First-principles data

## NbCoP (space group Pnma), (010) surface, 5.4 Å film
DFT-r2SCAN results
density of states within about 0.2 eV of the Fermi energy: 0.909 states/eV per atom

## Ni2ZrSi, (10-10)-oriented slab, thickness ≈ 10 Å, indices referred to the ordered cell, Pt substituted for the outermost Ni
N12 results
density of states within about 0.2 eV of the Fermi energy: 0.706 states/eV per atom

## Co3Fe2Mn (space group No. 65)
DFT-r2SCAN results
density of states within about 0.2 eV of the Fermi energy: 0.467 states/eV per atom
spin polarization near the Fermi level: -28.35 %
largest local magnetic moment (spin contribution): 2.998 Bohr magnetons

## NiCoGe, (10-10)-oriented slab, ~11 Å thick, indexed on the ordered crystal's axes
DFT-r2SCAN results
density of states within about 0.2 eV of the Fermi energy: 0.571 states/eV per atom
spin polarization near the Fermi level: -38.28 %
largest local magnetic moment (spin contribution): 1.688 Bohr magnetons

## Rh2Zn4GeSi (space group P-6m2)
optB88-vdW results
density of states within about 0.2 eV of the Fermi energy: 0.195 states/eV per atom

## Co4Fe (space group No. 166), (0001) surface plane, film thickness 4.0 Å
BEEF-vdW results
density of states within about 0.2 eV of the Fermi energy: 1.357 states/eV per atom
spin polarization near the Fermi level: -81.58 %
largest local magnetic moment (spin contribution): 2.763 Bohr magnetons

## Ag3Pt2 (space group No. 139), (0 0 1) surface plane, film thickness 10.3 Å
HISS results
density of states within about 0.2 eV of the Fermi energy: 0.287 states/eV per atom

## BaPtGa2 (space group R-3m)
DFT-PBEsol results
density of states within about 0.2 eV of the Fermi energy: 0.796 states/eV per atom
average v_F: 4.498 10⁵ m/s
G_Hill: 28.64 GPa
aggregate Young's modulus Y (VRH): 75.24 GPa
elastic constant C11: 140.1 GPa
elastic constant C12: 65.14 GPa

## V2TiSe6 (space group No. 12)
r²SCAN+D3(BJ) results
density of states within about 0.2 eV of the Fermi energy: 0.297 states/eV per atom
spin polarization near the Fermi level: 63.38 %
largest local magnetic moment (spin contribution): 1.346 Bohr magnetons

## Cr2Hf3N5 (space group No. 139), (0 0 1) surface plane, film thickness 10.9 Å
DFT-PBEsol results
density of states within about 0.2 eV of the Fermi energy: 0.393 states/eV per atom
spin polarization near the Fermi level: 0.85 %
largest local magnetic moment (spin contribution): 2.331 Bohr magnetons

## GaRh3Sc2 (space group No. 164), (10-10) surface plane, film thickness 7.6 Å
r²SCAN+SOC results
density of states within about 0.2 eV of the Fermi energy: 0.530 states/eV per atom

## Ga8Pt6Si (space group No. 148), (0001) surface plane, film thickness 10.5 Å
HSE12s results
density of states within about 0.2 eV of the Fermi energy: 0.204 states/eV per atom